First-principles data

GaAlSb2 (#115), Ta_Ga, ordered alloy, chemical potentials referenced to the elemental phases
functional: r2SCAN+rVV10 with HSE06 band edges
remark: not checked against measurements
defect formation enthalpy with the Fermi energy at midgap: 2.83 eV
thermodynamically stable charge state at E_F = E_VBM + E_g/2: 0.00 e

Mn at the (21-31) twin boundary in hcp Ru, substituting for Ru, 1.07 solute atoms per nm²
functional: LDA + Landauer transport
remark: the same calculation in r2SCAN missed its lab check on pure metals' clean boundaries; what a magnetic solute adds depends strongly on the functional; may not be converged
excess specific resistance relative to the clean boundary: 0.014 fΩ m²
resistance–area product (RA): 0.774 fΩ m²
average electron reflection coefficient: 54.0 %
Landauer–Büttiker conductance per unit area: 0.6980 ×10¹⁵ S/m²

MgO (Fm-3m), Ni on Mg's site, charge +1, spin 1/2, about D4h symmetry, nucleus: O with 5 Mg at 2.09 to 2.11 Å and 1 Ni at 2.13 Å, 2.13 Å from the atom with the most spin, mean of 2 alike
functional: hybrid DFT (HSE06)
p-orbital spin population in the atom's PAW sphere: 0.074 electrons

MgZnSe2 (P-4m2), Re on Mg's site, an ordered alloy
functional: r2SCAN+rVV10 with HSE06 band edges
remark: a further charge may be stable; a charge may not be stable
most positive thermodynamically stable charge state: 3 e

AlAs (#216), [111] tensile test at a constant confining pressure of 4 GPa, other stresses relaxed, stress and strain measured from the hydrostatically compressed state
functional: DFT (r2SCAN)
relative change in volume ΔV/V_0 under 1% tensile strain: 0.6 %
relative change in volume ΔV/V_0 under 2.5% tensile strain: 1.4 %
relative change in volume ΔV/V_0 under 5% tensile strain: 2.8 %
relative change in volume ΔV/V_0 under 7.5% tensile strain: 4.4 %
relative change in volume ΔV/V_0 under 10% tensile strain: 6.0 %
relative change in volume ΔV/V_0 under 12.5% tensile strain: 7.8 %

amorphous 1:2:1 indium-gallium-zinc oxide, In atom (bonded to 5 O at 2.02 to 2.35 Å), defect-free, melt-quenched sample 6
functional: r2SCAN with semicore states
remark: such values missed their lab check, which had only other elements; a learned potential made the glass
C_Q(¹¹⁵In): 193 MHz

Ag in place of one Mo atom 5.2 Å below the Mo(111) surface
functional: r2SCAN+rVV10 on rescaled rev-vdW-DF2 geometries
remark: the same calculation in rev-vdW-DF2 missed its lab check on pure metals
Ag-for-Mo substitution energy vs. solid silver and molybdenum: 2.35 eV

HfN (#225), Be dissolved, chemical potentials bounded by the elemental phases or spontaneous vacancy formation, competing compounds not considered
functional: RPBE on r2SCAN geometries
remark: the same calculation in r2SCAN missed its lab check
Hf-rich equilibrium activation enthalpy of diffusion via V_Hf, with its most stable site as the zero of energy: 4.29 eV
equilibrium activation energy Q for diffusion via N vacancies in the Hf-rich limit, measured from its lowest-energy site: 3.63 eV
equilibrium activation energy Q for diffusion via Hf vacancies in the N-rich limit, measured from its lowest-energy site: 2.88 eV
N-rich equilibrium activation enthalpy of diffusion via V_N, with its most stable site as the zero of energy: 5.29 eV

C-type Sc2O3, (N_O–V_O) defect complex, q = -1, point group C1
functional: DFT (r2SCAN)
⟨d(N–Sc)⟩ over 4 Sc neighbors of the defect N: 2.069 angstrom
net spin magnetic moment: 0 Bohr magnetons

amorphous Si3N4 with 4.3 NH2 and 4.3 NH per nm², etch step (*N)2(*NH)Si(OH) + H2O(g) + H2O(g) → (*N)2Si(OH)2···*NH2 + H2O(g) (H2O adding across the Si-N back bond (to *NH), with a second H2O as the proton's relay), at the Si that starts bonded to O at 1.64, N at 1.71, N at 1.79 and N at 1.86 Å, 1.16 nm² cell
functional: r2SCAN+rVV10
remark: its edge-sharing tetrahedra may be unusually reactive; one patch of a glass that a learned potential made; one site of one small amorphous model; other bonds change too; the surface is metastable, as it has a lower form
ZPE(separated products) − ZPE(separated reactants): 0.12 eV

reaction of adsorbed H2O with adsorbed fluorine to form adsorbed HF and adsorbed OH on Al/Cu-terminated θ-CuAl2(101)
functional: optB88-vdW//rev-vdW-DF2
remark: not checked against measurements
ΔE of reaction with adsorbates at infinite separation: 0.66 eV

monoclinic ZrO2 (#14), C_i, total magnetic moment 1 μB for q = -3 and 0 μB for q = -4, metastable configuration at q = -4
functional: DFT (r2SCAN)
remark: one charge is never the lowest (negative U); the same atoms are lower as another defect; such energies were too low in their lab check
vertical optical transition energy for electron ionization at q = -4: 1.94 eV

4H-SiC (#186), defect pair of a S dopant on a C site and a vanadium dopant on a Si site, 4H polytype, charge +1, spin 1, on the quasi-cubic site of C and the quasi-cubic site of Si, about C3v symmetry, nucleus: C with 4 Si at 1.87 to 1.89 Å, 4.05 Å from the atom with the most spin, mean of 6 alike
functional: DD-PBE0 on HSE06 geometries
¹³C Fermi contact term a: 3.25 MHz
dipolar part of the ¹³C hyperfine interaction, (A∥ − A_iso)/2: 0.50 MHz
Voronoi spin population of the atom: 0.007 electrons

surface reaction CH3CH(a) → CH2CH(a) + H(a) on the Si termination of HfSi(210) (unit cell axes b < c < a)
functional: RPBE//rev-vdW-DF2
remark: not checked against measurements
ΔE of reaction with adsorbates at infinite separation: 0.48 eV

conversion of aqueous [Cd(H2PO4)(H2O)5]⁺ and H2PO4⁻ into dissolved [Cd(H2PO4)2(H2O)4] plus H2O, ligand, in any protonation state: phosphate
functional: ωB97M-V/C-PCM//B3LYP-D4 with no outer waters
remark: the same calculation in ωB97M-V/SMD missed its lab check
log10 of the stability constant at 25 °C: 10.3

amorphous In-Ga-Zn oxide (In:Ga:Zn = 2:3:1), O atom (bonded to 1 Ga and 2 Zn at 1.80 to 1.91 Å), defect-free, quenched sample 4
functional: r2SCAN with semicore states
remark: such values missed their lab check; a learned potential made the glass
C_Q(¹⁷O): 4.67 MHz

Ga7AlAs8 (#216), Au_Al, atomically ordered alloy
functional: DFT (r2SCAN)
d_min(Au–As), q = -1: 2.48 angstrom
Au dopant offset from the lattice site at q = -1: 0.05 angstrom
d_min(Au–As), q = -2: 2.47 angstrom
Au dopant offset from the lattice site at q = -2: 0.04 angstrom

In-Ga-O in the amorphous phase (In:Ga at. ratio 1:2), In atom (neighbours O at 2.09, 2.11, 2.11, 2.15 and 2.31 Å; nearest metal Ga at 3.09 Å; 4.06 Å from the defect) at an O vacancy holding one H (charge 0; as H on metal; the missing O was bonded to 2 In and 2 Ga; nearest metals Ga at 1.7 Å, Ga at 2.3 Å, In at 2.4 Å, In at 2.6 Å and Ga at 3.6 Å)
functional: HSE06 on r2SCAN geometries
remark: not checked against measurements; a learned potential made the glass; it may ionize in a larger cell; this method's Ga and In couplings were 30 to 70% too small in two measured radicals; the isotropic part lacks core polarization; this form is never the stable one in HSE06
isotropic hyperfine interaction with the indium-115 nucleus: 105 MHz
smallest-magnitude principal value of the ¹¹⁵In hyperfine tensor: 102 MHz
principal hyperfine parameter A_ii of ¹¹⁵In (second largest in magnitude): 103 MHz
¹¹⁵In HFCC (largest-magnitude principal component): 110 MHz

GaN(10-10) with one NH2 on each surface Ga atom and one H on each surface N atom, C atom (in C2H6Ga; bonded to 3 H and Ga; one of 2 alike) of the adsorbed product of the step N-H* + GaMe3 → N-GaMe2* + CH4, areal coverage of 1.01 per square nanometer
functional: PBEsol ΔSCF on r2SCAN+rVV10 geometries
remark: not checked against measurements; the product may have lower forms
shift in carbon 1s binding energy from that of carbon bonded to 3 H and Ga in trimethylgallium vapour: -1.67 eV

encounter complex for gas-phase conversion of RhCl3 and GeH4 into RhHCl2 and GeH3Cl by ligand exchange, spin multiplicity 1
functional: PBE0-D3(BJ)//ωB97X-D3(BJ)
remark: not checked against measurements; a ground state's spin is unsure
H_rel (298 K, separated reactants as zero): -62.8 kJ/mol

Ga-Zn-O in the amorphous phase (Ga:Zn at. ratio 1:1), O atom (neighbours Ga at 1.84 Å (which has 4 O), Ga at 1.85 Å (4 O), Ga at 2.01 Å (5 O)), defect-free, melt-quenched sample 4
functional: r2SCAN ΔSCF
remark: not checked against measurements; a learned potential made the glass
O 1s BE shift vs. mean O BE of the defect-free film: 0.39 eV

C on Te's site beside a vacancy of Te in the same plane in free-standing monolayer 2H-MoTe2
functional: r2SCAN+rVV10
remark: not checked against measurements
formation energy when neutral (from graphite and solid Te): 5.04 eV

Ga-Zn-O in the amorphous phase (Ga:Zn at. ratio 5:1), O atom (bonded to 3 Ga at 1.88 to 1.95 Å), defect-free, melt-quenched sample 4
functional: LAK on r2SCAN geometries
remark: such values missed their lab check; a learned potential made the glass
C_Q(¹⁷O): 5.85 MHz

α-cristobalite SiO2(101) with a single-silanol density of 4.9 nm⁻², reaction O-AlMeCl* + N2O → O-AlCl(OMe)* + N2 (oxidant's insertion; following O-H* + AlMe2Cl → O-AlMeCl* + CH4; the grafted Al is bonded to one O and one OH of the surface), A_cell = 1.63 nm²
functional: transition-state theory on r2SCAN+rVV10
remark: not checked against measurements
log10 of the gas-surface reaction rate per available site (s⁻¹) at a reactant partial pressure of 1 Torr and 100 °C: -16.5
log10 of the gas-surface reaction rate per available site (s⁻¹) at a reactant partial pressure of 1 Torr and 200 °C: -12.5
log10 of the gas-surface reaction rate per available site (s⁻¹) at a reactant partial pressure of 1 Torr and 300 °C: -9.8
log10 of the gas-surface reaction rate per available site (s⁻¹) at a reactant partial pressure of 1 Torr and 400 °C: -7.9
log10 of the rate constant (s⁻¹) for reaction from the adsorbed state at 100 °C: -10.1
log10 of the rate constant (s⁻¹) for reaction from the adsorbed state at 200 °C: -5.3